In2S2Se quintuple layer of α-In2Se3 type (Se-In-S-In-S from the top), the polar form is the one with its fourfold metal below, lowest form kept from a search in a 1×1 cell, on the polar form's lattice, space group Cm by r2SCAN+rVV10 (remark: not checked against measurements; only roughly relaxed, and may have returned to the polar or another known form) => energy relative to the polar form -1.00 meV per 5-atom cell, magnitude of the electrostatic potential step across it 1.73 V, thickness between its outer atomic planes 6.46 Å
CO-precovered Mo(110) (10.7 CO per nm²) with adsorbed C2H5, surface cell area 1.12 nm² by r2SCAN+rVV10//rev-vdW-DF2 (remark: the same calculation in rev-vdW-DF2 missed its lab check on clean surfaces) => formation energy (against CH4(g) and H2(g)) 1.22 eV, change in adsorption energy from the clean surface (positive if weaker) 0.85 eV
BN [F-43m], O on N's site next to a vacancy of B, charge 0, spin 1, about C3v symmetry, nucleus: N with 4 B at 1.56 to 1.58 Å, 2.46 Å from the atom with the most spin, mean of 6 alike by HSE06 => principal ¹⁴N hyperfine value (smallest in size) 1.94 MHz, principal ¹⁴N hyperfine value (middle in size) 1.96 MHz, principal ¹⁴N hyperfine value (largest in size) 5.34 MHz, core-polarization part of the isotropic ¹⁴N hyperfine coupling -1.02 MHz
amorphous InGaZnO_x (In/Ga/Zn molar ratio 4/2/3), O atom (bonded to 1 In and 2 Zn; 3.08 Å from the defect) at an O vacancy holding one H (charge -1; as H on metal; the missing O was bonded to 1 In, 1 Ga and 2 Zn; nearest metals Zn at 1.6 Å, Ga at 1.7 Å, Zn at 2.0 Å, In at 2.6 Å and Zn at 3.2 Å) by HSE06 on r2SCAN geometries (remark: such values missed their lab check; a learned potential made the glass; it may ionize in a larger cell; metals trap two of the electrons, and in HSE06 such forms are almost never as stable as charge +1) => quadrupole coupling C_Q of ¹⁷O 5.15 MHz
diffusion of the pair of substitutional Ta and a vacancy on Si sites along the Σ11 (113)[1-10] symmetric tilt grain boundary in fluorite NiSi2 by r2SCAN (remark: not checked against measurements) => migration barrier (along [1-10]) 2.56 eV, migration barrier (along [33-2]) 3.54 eV, migration barrier in the easiest direction minus the bulk's 0.90 eV, migration barrier in the easiest direction minus the bulk's, plus the segregation energy -0.75 eV
Zn(C2H5)2Cl* dissociation to Zn(C2H5)2* + Cl* at the (110) surface of tungsten by r2SCAN+rVV10//rev-vdW-DF2 (remark: this method puts whole depositions too far uphill; a bond is so stretched that an adsorbate may be little more than its pieces) => reaction energy (each species adsorbed separately) -1.95 eV
corundum (Al2O3), Li-on-Al substitution (Li_Al), q = -2, point group C3 by HSE06 at r2SCAN's lattice => mean distance from Li to 3 O neighbours (for the defect's Li) 1.910 Å
rocksalt MgO, pair made of a H interstitial and a Li-on-Mg substitution (H_i–Li_Mg), charge -1, spin 1/2, about C3v symmetry, nucleus: O with 1 H at 1.90 Å and 5 Mg at 1.98 to 2.14 Å, 1.9 Å from the atom with the most spin, mean of 3 alike by DD-PBE0 on HSE06 geometries (remark: this charge is never the stable one) => isotropic ¹⁷O hyperfine coupling a -111 MHz, axial ¹⁷O hyperfine coupling b (A∥ = a + 2b) -21.4 MHz, quadrupole coupling eQVzz/h of ¹⁷O 0.63 MHz, net spin on the atom (in its Voronoi cell) 0.126 electrons
ZrHfO4 [Pc], pair made of the O vacancy and an Al-on-Zr substitution (V_O–Al_Zr), polar orthorhombic phase, Hf and Zr in alternate (001) planes, charge 0, spin 1/2, on the O site with 2 Hf and 2 Zr at a mean 2.19 Å, about C1 symmetry, nucleus: Al with 6 O at 1.90 to 2.14 Å, part of the defect, 3.8 Å from the atom with the most spin by r2SCAN on HSE06 geometries (remark: the isotropic part lacks core polarization) => isotropic ²⁷Al hyperfine coupling a 0.74 MHz, axial ²⁷Al hyperfine coupling b (A∥ = a + 2b) 0.35 MHz
amorphous oxide of In and Ga in the atomic ratio 1:1, O atom (of a hydroxyl; neighbours Ga at 1.87 Å (which has 4 O), In at 2.16 Å (5 O); H at 0.996 Å; 1.0 Å from the defect) at interstitial H (charge +1; as a hydroxyl; nearest metals Ga at 2.3 Å, Ga at 2.5 Å, In at 2.7 Å, In at 2.8 Å and Ga at 3.3 Å), 1 eV line broadening, absolute energy scale set by the measured peak of ZnO by LAK with a full core hole on r2SCAN geometries (remark: such values missed their lab check; a learned potential made the glass; includes a lasting rearrangement of the glass) => onset of the O K-edge absorption (where the cross-section reaches 0.25 Mb) 533.52 eV, centroid of the O K-edge absorption (over 528 to 548 eV) 539.65 eV, peak energy of the O K-edge absorption (1st of 3 peaks) 536.2 eV, peak energy of the O K-edge absorption (2nd of 3 peaks) 539.9 eV, peak energy of the O K-edge absorption (3rd of 3 peaks) 544.9 eV
Al2O3/Si(001) interface, Si atom (bonded to 4 Si at 2.35 to 2.36 Å; 5.8 Å from the defect's centre; 7.2 Å into the Si from the interface) at interstitial H (charge -1; 7.4 Å into the Si from the interface) in a stack by r2SCAN ΔSCF on HSE06 geometries (remark: atoms' shifts narrowly missed their lab check; one small model of the interface; the frozen core made Si's shifts 12% too large in test molecules) => core-level Si 2p binding-energy shift (relative to the mean line inside the Si without the defect) -0.26 eV
an N vacancy with added H near the interface of Si3N4 on the polar faces of GaN, 1.4 Å into the amorphous Si3N4 from interface 2, the N face, (000-1), of GaN against Si3N4 by HSE06 (remark: one site in one model) => net spin moment (charge state 0) 0.00 μB, length of the H atom's shortest bond, to Si (charge state 0) 1.472 Å, intrinsic atomic orbital (IAO) charge of the H atom (charge state 0) -0.21 e